hexagonal La2O3 in P-3m1, Al on La's site next to N on O's site, charge +2, spin 1/2, on the O site with 4 La at a mean 2.39 Å, about C1 symmetry, nucleus: La with 7 O at 2.32 to 2.78 Å, 3.54 Å from the atom with the most spin | DD-PBE0 on HSE06 geometries (remark: the isotropic part lacks core polarization) | isotropic part of the ¹³⁹La hyperfine tensor: 9.94 MHz | anisotropic ¹³⁹La hyperfine coupling constant b (A∥ = a + 2b): 3.74 MHz